DFT results

full-Heusler LuPd$_2$Sn by DFT-LDA -> E$_f$ -0.90 eV atom⁻¹
Ti$_3$ZrN$_4$ (space group P$\bar{6}$m2) by DFT-LDA (remark: doubtful: it includes the strain energy of another functional's geometry) -> E$_f$ -2.28 eV atom⁻¹